{"formula": "ZnHg2Cd2Se2S3", "sg": "Cm, no. 8", "xc": "DFT-HSE06", "E_f [eV atom⁻¹]": -0.6}
{"formula": "Fe3Co4Ge2", "sg": "P-3m1", "xc": "DFT-PBEsol", "E_f [eV atom⁻¹]": -0.2}
{"formula": "In2CuNiPd", "sg": "P3m1, no. 156", "xc": "DFT-r2SCAN", "E_f [eV atom⁻¹]": -0.2}
{"formula": "BiIn6Sb2Se3", "sg": "C2/m, no. 12", "xc": "BEEF-vdW", "E_f [eV atom⁻¹]": -0.2}
{"formula": "Zn4AuCa5", "sg": "P4/mmm, no. 123", "xc": "SG4", "remark": "doubtful: it includes the strain energy of another functional's geometry", "E_f [eV atom⁻¹]": -0.3}
{"formula": "Ni7Pt3", "sg": "Pmm2, no. 25", "xc": "DFT-r2SCAN", "E_f [eV atom⁻¹]": 0.0, "measured": "Pt0.3Ni0.7 (alloy, Fm-3m): formation enthalpy -7.811 kJ/mol, or -0.08096 eV/atom (298 K, solid solution, from solid Pt and Ni)"}
{"formula": "In8La2Sr3Ba3", "sg": "I4/mmm, no. 139", "xc": "DFT-HSE06", "E_f [eV atom⁻¹]": -0.5}
{"formula": "ordered SnS0.2Se0.8", "sg": "C2/m, no. 12", "xc": "MS-PBEl", "remark": "doubtful: it includes the strain energy of another functional's geometry", "E_f [eV atom⁻¹]": -0.3}
{"formula": "MnTiSb", "sg": "Pnma, no. 62", "xc": "r²SCAN+rVV10", "remark": "doubtful", "E_f [eV atom⁻¹]": -0.4}
{"formula": "ReSeTe", "sg": "F-43m", "xc": "MACE-MPA-0 (machine-learned potential)", "E_f [eV atom⁻¹]": -0.3}
{"formula": "Ca2H3F", "sg": "Pmc2_1, no. 26", "xc": "SevenNet-l3i5+D3(BJ) (machine-learned potential)", "E_f [eV atom⁻¹]": -1.4}
{"formula": "ordered PtS0.75Se1.25", "sg": "Cm, no. 8", "xc": "rVV10", "E_f [eV atom⁻¹]": -0.4}
{"formula": "Al2Te3", "sg": "I41md", "xc": "DFT-HSE06", "E_f [eV atom⁻¹]": -0.6, "measured": "Al2Te3 (phase not stated): formation enthalpy -319 kJ/mol"}
{"formula": "Zr4InGeN2", "sg": "P-6m2", "xc": "MACE-MPA-0 (machine-learned potential)", "E_f [eV atom⁻¹]": -1.1}
{"formula": "Al7Ni4Pt3", "sg": "P4/mmm, no. 123", "xc": "BLYP", "remark": "doubtful: it includes the strain energy of another functional's geometry", "E_f [eV atom⁻¹]": -0.7}
{"formula": "PtLi2Na2O4", "sg": "Cm, no. 8", "xc": "DFT-HSE06", "E_f [eV atom⁻¹]": -1.2}
{"formula": "Pd2CaPAs", "sg": "I4mm, no. 107", "xc": "DFT-HSE06", "remark": "doubtful: it includes the strain energy of another functional's geometry", "E_f [eV atom⁻¹]": -0.9}
{"formula": "Cs2Rb2OAt2", "sg": "I4/mmm", "xc": "DFT-PBEsol", "E_f [eV atom⁻¹]": -1.3}
{"formula": "Mo3VN4", "sg": "P-6m2, no. 187", "xc": "PET-OMAD-S (machine-learned potential)", "E_f [eV atom⁻¹]": -0.8}
{"formula": "AgHg2AlS4", "sg": "I-42m", "xc": "vdW-DF3-opt1", "remark": "doubtful: it includes the strain energy of another functional's geometry", "E_f [eV atom⁻¹]": -0.5}
{"formula": "SnGeCSi5", "sg": "P222, no. 16", "xc": "DFT-PBEsol", "E_f [eV atom⁻¹]": 0.3}
{"formula": "Ag3TeSe3F", "sg": "R3m", "xc": "SevenNet-0 (machine-learned potential)", "E_f [eV atom⁻¹]": -0.4}
{"formula": "ordered PbS0.5Te0.5", "sg": "R3m, no. 160", "xc": "DFT (LDA)", "remark": "doubtful: it includes the strain energy of another functional's geometry", "E_f [eV atom⁻¹]": -0.4}
{"formula": "Co4TaNb3Si4", "sg": "Pmm2, no. 25", "xc": "DFT-PBEsol", "E_f [eV atom⁻¹]": -0.4}